Computed values

We ran r2SCAN on the (2 2 1) cubic BaSO$_4$ surface (P$\bar{4}$3m, No. 215) (remark: perhaps lowered by a distortion) and found that its surface energy is 0.6 J/m2.

We ran r²SCAN+rVV10 on monoclinic HfSiF$_8$ (P2$_1$, No. 4) and found that its calculated least direct gap is 7.53 eV.

When orthorhombic LaCu$_2$O$_3$ (Cmmm, No. 65) is calculated with r²SCAN+U, the volume is 13 Å³/atom.

When tetragonal LaYGa$_2$O$_6$ (P4/mmm, No. 123) is calculated with r2SCAN, the net magnetic moment is 0.0 μB/atom.

When hexagonal Ba$_2$NiThO$_6$ (P6$_3$/mmc, No. 194) is calculated with r2SCAN, the shear modulus is 56 GPa and the Young's modulus is 145 GPa.

When Heusler Ir$_2$MnGa is calculated with r2SCAN, the bulk modulus is 238 GPa.

When BiGaO2 (Pna21) is calculated with r²SCAN+rVV10, the volume is 16 Å³/atom.

When cubic Ta$_4$H$_3$ (I$\bar{4}$3d, No. 220) is calculated with r2SCAN, the volume is 11 Å³/atom.